crystal; space group; theory; electron DOS effective mass [m_e]; conduction band effective density of states N_c at 300 K [cm⁻³]; energy separation between the two lowest conduction bands [eV]; hole effective mass [m_e]; density of states effective mass of holes [m_e]; valence band effective density of states N_v at 300 K [cm⁻³]
C₁₂H₁₁FeNO₅S; P-1, no. 2; r2SCAN+rVV10; 8.0; 5.6e+20; 0.06; 25; 12; 1e+21